Computed values

formula & space group & case & method & remark & Δγ per 1% of sites (dilute random solution estimate) [mJ/m²] \\
\hline
Cu & Fm-3m & Ca on Cu's site at the intrinsic stacking fault on (111) & DFT-r2SCAN & this method missed its lab check & -5.0 \\